AgGe4Te5 (space group I4/mmm) by r2SCAN+rVV10 => interband ε2 (3 eV) 12, interband ε2 (5 eV) 2.4
HfMnRh2 (space group Fm-3m) by r²SCAN => interband ε2 (0.5 eV) 51, interband ε2 (0.75 eV) 44, interband ε2 (1 eV) 33, interband ε2 (1.25 eV) 34, interband ε2 (1.5 eV) 26, interband ε2 (2 eV) 17
NbPd12Al3 (space group #123) by r²SCAN => interband ε2 (3 eV) 17, interband ε2 (5 eV) 5.7
TiPd8In2 (space group #12) by r²SCAN => interband ε2 (3 eV) 13, interband ε2 (5 eV) 5.6
Zr4AlGe7 (space group #119) by r²SCAN => interband ε2 (3 eV) 22, interband ε2 (5 eV) 13
ordered Mg0.5Zn1.5Zr (space group #123) by r²SCAN => interband ε2 (3 eV) 20, interband ε2 (5 eV) 6.8
Ba3ZnAl4 (space group #59) by r²SCAN => interband ε2 (0.5 eV) 17, interband ε2 (0.75 eV) 15, interband ε2 (1 eV) 23, interband ε2 (1.25 eV) 24, interband ε2 (1.5 eV) 22, interband ε2 (2 eV) 19
Pd4SnSe8 (space group #216) by r²SCAN => interband ε2 (3 eV) 10, interband ε2 (5 eV) 5.0
ZrPdZn11 (space group #12) by r²SCAN => interband ε2 (3 eV) 23, interband ε2 (5 eV) 6.1
CaNiPd (space group #74) by r²SCAN => interband ε2 (3 eV) 9.6, interband ε2 (5 eV) 4.7
MnPdAl2 (space group #123) by r²SCAN => interband ε2 (3 eV) 13, interband ε2 (5 eV) 7.5
ZrNb (space group #129) by r²SCAN => interband ε2 (0.5 eV) 85, interband ε2 (0.75 eV) 61, interband ε2 (1 eV) 46, interband ε2 (1.25 eV) 30, interband ε2 (1.5 eV) 26, interband ε2 (2 eV) 17
Pt2Au3Zn4 (space group C2/m) by r²SCAN => interband ε2 (3 eV) 8.9, interband ε2 (5 eV) 6.2
MnCu3 (space group #139) by r²SCAN => interband ε2 (3 eV) 14, interband ε2 (5 eV) 5.7
TiIr3Zn2 (space group Cmmm) by r²SCAN => interband ε2 (3 eV) 24, interband ε2 (5 eV) 9.5
Sc2Ir5InB2 (space group #127) by r²SCAN => interband ε2 (0.5 eV) 42, interband ε2 (0.75 eV) 24, interband ε2 (1 eV) 19, interband ε2 (1.25 eV) 23, interband ε2 (1.5 eV) 23, interband ε2 (2 eV) 22